{"formula": "Mo2Se3Te", "sg": "P3m1", "case": "-2.25% biaxial strain in the (0001) plane", "xc": "PBE+D3(BJ)", "strain perpendicular to the (0001) plane [%]": 0.975}
{"formula": "NaLiTa2O6", "sg": "No. 146", "xc": "SevenNet-l3i5 (machine-learned potential)", "remark": "without LO-TO splitting", "top zone-centre optical mode [cm^-1]": 904}
{"formula": "TiVO4", "sg": "No. 119", "case": "starting from the F222 structure", "xc": "GGA-PBEsol", "density [g/cm3]": 4.122, "mean nearest-neighbour distance [angstrom]": 1.909, "cell length a [angstrom]": 3.743, "lattice parameter c [angstrom]": 9.361, "shortest interatomic distance involving V [angstrom]": 1.902}
{"formula": "RbScF4", "sg": "No. 127", "xc": "GGA-PBE", "density [g/cm3]": 3.201, "mean nearest-neighbour distance [angstrom]": 2.205, "cell length a [angstrom]": 5.615, "lattice parameter c [angstrom]": 6.794, "average Sc-site bond length (6 nearest neighbors) [angstrom]": 2.032}
{"formula": "InAlO3", "sg": "No. 161", "xc": "LDA", "C33 [GPa]": 255.5, "C44 [GPa]": 99.60}
{"formula": "CuTaSe3", "sg": "No. 38", "xc": "GGA-PBEsol", "cell volume per atom [A^3/atom]": 20.0}
{"formula": "Ti2CO2", "sg": "No. 119", "xc": "GGA-PBEsol", "cell volume per atom [A^3/atom]": 12.6}
{"formula": "CeAg2Ga2", "sg": "No. 139", "xc": "GGA-PBE", "net magnetic moment μ [μB/atom]": 0.23}
{"formula": "Mg2Cd3O5", "sg": "No. 119", "xc": "vdW-DF-cx", "ΔE_f [eV atom⁻¹]": -1.85}
{"formula": "PbSnO3", "sg": "No. 87", "case": "biaxial ε_∥ = -2%, (001) plane", "xc": "GGA-PBEsol", "strain energy [meV per atom]": 2.812, "average in-plane normal stress (+ tensile, − compressive) [GPa]": -1.067}
{"formula": "Fe3Co4Ni5", "sg": "Pmm2", "case": "+1.8% shear strain between [001] and [010]", "xc": "GGA-PBE", "net magnetic moment μ [μB/atom]": 1.47}
{"formula": "SnZrSi2O8", "sg": "No. 38", "case": "1.5 GPa", "xc": "HSE06@PBE", "computed direct gap E_g,dir [eV]": 4.833}